First-principles data

We ran a mean-field microkinetic model on optB88-vdW//rev-vdW-DF2 (worse than guessing on published processes) on thermal ALD of IrAl on Al/Ir-terminated IrAl(110) from Ir(C2H4)2Cp, then Al(CH3)3 (doses: 10 Pa for 2 s then 100 Pa for 10 s, with 5 s purges) (remark: this model missed its lab check; the model has no sink for the precursor's carbon, so any that stays limits growth; no growth of IrAl, with solid C favoured; that may be false, as this functional puts deposition too far uphill) and found that its net areal density of Al atoms added per cycle at 200 °C is 0.00 atoms/nm², its net areal density of Ir atoms added per cycle at 200 °C is 0.00 atoms/nm², its net areal density of Al atoms added per cycle at 300 °C is 0.00 atoms/nm² and its net areal density of Ir atoms added per cycle at 300 °C is 0.00 atoms/nm².
We ran a mean-field microkinetic model on r2SCAN+rVV10//rev-vdW-DF2 (worse than guessing on published processes) on thermal ALD of CuAl2 on Al-terminated θ-CuAl2(001) from Cu(hfac)(vtms), then AlH(CH3)2 (doses: 10 Pa for 2 s then 100 Pa for 10 s, with 5 s purges, hfac: hexafluoroacetylacetonate, vtms: vinyltrimethylsilane, SiC5H12) (remark: this model missed its lab check; the model has no sink for the precursor's carbon, so any that stays limits growth; some by-products' volatility is assumed; saturation is unsure, as dense layers rebuild the surface; the cycles deposit an excess of the co-reactant's metal, with solid Al2O3 favoured; the co-reactant alone keeps depositing its own metal) and found that its net areal density of Al atoms added per cycle at 200 °C is 11000 atoms/nm² and its net areal density of Cu atoms added per cycle at 200 °C is 0.011 atoms/nm².
We ran a mean-field microkinetic model on RPBE//rev-vdW-DF2 (worse than guessing on published processes) on thermal ALD of RuAl on Al-terminated RuAl(100) from Ru(dmbd)(CO)3, then AlH(CH3)2 (doses: 10 Pa for 2 s then 100 Pa for 10 s, with 5 s purges, dmbd: 2,3-dimethylbutadiene) (remark: this model missed its lab check; growth from the precursor alone may be false; the model has no sink for the precursor's carbon, so any that stays limits growth; some by-products' volatility is assumed; no growth of RuAl; that may be false, as this functional puts deposition too far uphill) and found that its net areal density of Al atoms added per cycle at 100 °C is 0.00 atoms/nm² and its net areal density of Ru atoms added per cycle at 100 °C is 0.00 atoms/nm².
We ran a mean-field microkinetic model on optB88-vdW//rev-vdW-DF2 (worse than guessing on published processes) on thermal atomic layer deposition of Al3Ta from Ta(CH3)3Cl2 followed by Al(C2H5)3 on the Al-terminated Al3Ta(110) surface (doses: 10 Pa for 2 s then 100 Pa for 10 s, with 5 s purges) (remark: this model missed its lab check; growth from the precursor alone may be false; the model has no sink for the precursor's carbon, so any that stays limits growth; saturation is unsure, as dense layers rebuild the surface; the cycles deposit an excess of the co-reactant's metal, off the film's composition, with solid Al4C3 favoured; the amount may depend on the film's assumed reach; the co-reactant alone keeps depositing its own metal) and found that its net areal density of Al atoms added per cycle at 300 °C is 4800 atoms/nm² and its net areal density of Ta atoms added per cycle at 300 °C is 11 atoms/nm².
When thermal ALD of RhAl on Al/Rh-terminated RhAl(110) from [RhCl(PF3)2]2, then AlH3(N(CH3)3) (doses: 10 Pa for 2 s then 100 Pa for 10 s, with 5 s purges) is calculated with a mean-field microkinetic model on rev-vdW-DF2 (worse than guessing on published processes) (remark: this model missed its lab check; growth from the precursor alone may be false; unlimited, CVD-like growth from an endless supply of gas, off the film's composition, with solid C favoured; the amount may depend on the film's assumed reach; the co-reactant alone keeps depositing its own metal), the net areal density of Al atoms added per cycle at 200 °C is 18000 atoms/nm², the net areal density of Rh atoms added per cycle at 200 °C is 38 atoms/nm², the net areal density of Al atoms added per cycle at 300 °C is 1.4e+06 atoms/nm² and the net areal density of Rh atoms added per cycle at 300 °C is 45 atoms/nm².
When thermal ALD of CoAl on Al/Co-terminated CoAl(110) using sequential pulses of Co(iPr-dad)2, Al(CH3)3 and H2 (doses: 10 Pa for 2 s then 100 Pa for 10 s then 100 Pa for 10 s, with 5 s purges, iPr-dad: 1,4-diisopropyl-1,4-diazabutadiene) is calculated with a mean-field microkinetic model on rev-vdW-DF2 (worse than guessing on published processes) (remark: this model missed its lab check; the model has no sink for the precursor's carbon, so any that stays limits growth; no growth of CoAl, with solid C favoured; that may be false, as this functional puts deposition too far uphill), the net areal density of Al atoms added per cycle at 100 °C is 0.00 atoms/nm² and the net areal density of Co atoms added per cycle at 100 °C is 0.00 atoms/nm².
When thermal ALD of Al3Ti on Al-terminated Al3Ti(110) from TiCpCl3, then Al(CH3CH(CH2)CH3)3 (doses: 10 Pa for 2 s then 100 Pa for 10 s, with 5 s purges) is calculated with a mean-field microkinetic model on r2SCAN+rVV10//rev-vdW-DF2 (worse than guessing on published processes) (remark: this model missed its lab check; the model has no sink for the precursor's carbon, so any that stays limits growth; no growth of Al3Ti, with solid TiC favoured; that may be false, as this functional puts deposition too far uphill), the net areal density of Al atoms added per cycle at 100 °C is 0.00 atoms/nm² and the net areal density of Ti atoms added per cycle at 100 °C is 0.00 atoms/nm².
We ran a mean-field microkinetic model on r2SCAN+rVV10//rev-vdW-DF2 (worse than guessing on published processes) on TiAl growth by thermal ALD from alternating pulses of Ti(CH3)Cl3 (first) and Al(C2H5)3 (second) on a γ-TiAl(110) substrate with Al termination (doses: 10 Pa for 2 s then 100 Pa for 10 s, with 5 s purges) (remark: this model missed its lab check; growth from the precursor alone may be false; the model has no sink for the precursor's carbon, so any that stays limits growth; saturation is unsure, as dense layers rebuild the surface; the slab's lower magnetic state isn't used; no growth of TiAl, with solid TiC favoured; that may be false, as this functional puts deposition too far uphill; not yet steady) and found that its net areal density of Al atoms added per cycle at 100 °C is 0.00 atoms/nm² and its net areal density of Ti atoms added per cycle at 100 °C is 0.0070 atoms/nm².
We ran a mean-field microkinetic model on r2SCAN+rVV10//rev-vdW-DF2 (worse than guessing on published processes) on thermal ALD of Al3Sc on Al/Sc-terminated Al3Sc(111) from Sc(MeCp)3, then Al(N(CH3)2)3, then H2 (doses: 10 Pa for 2 s then 100 Pa for 10 s then 100 Pa for 10 s, with 5 s purges) (remark: this model missed its lab check; growth from the precursor alone may be false; the precursor already loosens a ligand as it lands; the model has no sink for the precursor's carbon, so any that stays limits growth; saturation is unsure, as dense layers rebuild the surface; no growth of Al3Sc, with solid AlN favoured; that may be false, as this functional puts deposition too far uphill; not yet steady) and found that its net areal density of Al atoms added per cycle at 400 °C is 0.015 atoms/nm² and its net areal density of Sc atoms added per cycle at 400 °C is 0.0052 atoms/nm².
When thermal ALD of NiAl on Al/Ni-terminated NiAl(110) from Ni(tmeda)Cl2, then AlH3(N(CH3)3) (doses: 10 Pa for 2 s then 100 Pa for 10 s, with 5 s purges, tmeda: tetramethylethylenediamine) is calculated with a mean-field microkinetic model on r2SCAN+rVV10//rev-vdW-DF2 (worse than guessing on published processes) (remark: this model missed its lab check; the model has no sink for the precursor's carbon, so any that stays limits growth; the precursor may be bound too weakly, as this method favours another spin; the cycles deposit an excess of the co-reactant's metal, off the film's composition, with solid AlN favoured; the co-reactant alone keeps depositing its own metal), the net areal density of Al atoms added per cycle at 400 °C is 3.7e+06 atoms/nm² and the net areal density of Ni atoms added per cycle at 400 °C is 0.41 atoms/nm².